Computed values

Compound, Symmetry, Functional, Calculated minimum direct band gap [eV]
ZnFeCr4O8, F222, r2SCAN+U, 2.25